Simulation summary

Task: estimate the r2SCAN result for RaAcIn2 (P4/mmm, tetragonal).
Answer: ΔH_f -0.5 eV atom⁻¹

Q: What does r2SCAN+rVV10 give for ordered Cs2Te0.5S2.5 (Pmc21, orthorhombic)?
A: The ΔH_f is -1.0 eV atom⁻¹.

Q: What does r2SCAN give for Tc3Al2Si4 (C2)?
A: The ΔH_f is -0.5 eV atom⁻¹.

Task: estimate the HSE06 result for KMgBi (P4/nmm).
Answer: ΔH_f -0.6 eV atom⁻¹

Task: estimate the r2SCAN result for Ac4PtTl12 (Im-3m, cubic).
Answer: ΔH_f -0.4 eV atom⁻¹

Task: estimate the r2SCAN result for Li2Ge4O9 (Pca21).
Answer: ΔH_f -1.9 eV atom⁻¹

Task: estimate the r2SCAN+rVV10 result for KHgSb (P-6m2, hexagonal).
Answer: ΔH_f -0.4 eV atom⁻¹

Task: estimate the r2SCAN result for elpasolite (dipotassium sodium aluminum hexafluoride).
Answer: ΔH_f -3.5 eV atom⁻¹

Task: estimate the r2SCAN+rVV10 result for Zr5Os (Cmcm).
Answer: ΔH_f -0.1 eV atom⁻¹

Task: estimate the r2SCAN+rVV10 result for Lu2AgCuTe4 (Cm, monoclinic).
Answer: ΔH_f -1.0 eV atom⁻¹

Q: What does PBE give for Au3TlBi2 (P3m1, trigonal)?
A: The ΔH_f is 0.0 eV atom⁻¹.

Task: estimate the r2SCAN+rVV10 result for Rb2TlBiO3 (P213, cubic).
Answer: ΔH_f -1.4 eV atom⁻¹

Task: estimate the r2SCAN+rVV10 result for Cs2Sn(OH)6 (R-3).
Answer: ΔH_f -1.5 eV atom⁻¹

Task: estimate the r2SCAN+rVV10 result for B2S2O9 (C2, monoclinic).
Answer: ΔH_f -1.8 eV atom⁻¹

Task: estimate the r2SCAN+rVV10 result for Cu3P (P63/mmc).
Answer: ΔH_f 0.0 eV atom⁻¹
In the lab, Cu3P (P63cm) shows a formation enthalpy of -32 kcal/mol.

Q: What does r2SCAN+rVV10 give for LuRh2In (Fm-3m)?
A: The ΔH_f is -0.9 eV atom⁻¹.

Task: estimate the r2SCAN result for CaNi2Ga3 (P6/mmm, hexagonal).
Answer: ΔH_f -0.5 eV atom⁻¹

Task: estimate the r2SCAN+rVV10 result for AgScS2 (P-3m1, trigonal).
Answer: ΔH_f -1.4 eV atom⁻¹

Task: estimate the r2SCAN result for monoclinic disilver dimolybdate (P21/c, monoclinic).
Answer: ΔH_f -1.6 eV atom⁻¹

Q: What does r2SCAN give for Rh2Pd2Be3Al (P4/mmm)?
A: The ΔH_f is -0.7 eV atom⁻¹.

Task: estimate the r2SCAN result for LuSbTe (P4/nmm, tetragonal).
Answer: ΔH_f -1.1 eV atom⁻¹

Task: estimate the rev-vdW-DF2 result for NbMoTe4 (Pm, monoclinic).
Answer: ΔH_f -0.3 eV atom⁻¹

Q: What does HSE06 give for CsBiO2 (C2/c, monoclinic)?
A: The ΔH_f is -1.3 eV atom⁻¹.

Task: estimate the r2SCAN result for BeS2 (I-42d, tetragonal).
Answer: ΔH_f -0.6 eV atom⁻¹

Task: estimate the r2SCAN result for SrVO3F (Pnma).
Answer: ΔH_f -3.1 eV atom⁻¹

Task: estimate the r2SCAN+rVV10 result for NbMoO5(ClO2) (P1, triclinic).
Answer: ΔH_f -1.7 eV atom⁻¹

Q: What does r2SCAN give for Zn(HCO2)(OH) (Cc, monoclinic)?
A: The ΔH_f is -1.1 eV atom⁻¹.

Task: estimate the r2SCAN result for SrMo2P2 (I4/mmm, tetragonal).
Answer: ΔH_f -0.7 eV atom⁻¹

Q: What does r2SCAN+rVV10 give for KAgCl2 (Pmn21)?
A: The ΔH_f is -1.4 eV atom⁻¹.

Q: What does r2SCAN give for triiron nitride (C2221, orthorhombic)?
A: The ΔH_f is 0.0 eV atom⁻¹.

Task: estimate the r2SCAN+rVV10 result for Ba2AgSb (Fm-3m, cubic).
Answer: ΔH_f -0.9 eV atom⁻¹

Q: What does r2SCAN+rVV10 give for SrAgTeF (P4/nmm, tetragonal)?
A: The ΔH_f is -2.2 eV atom⁻¹.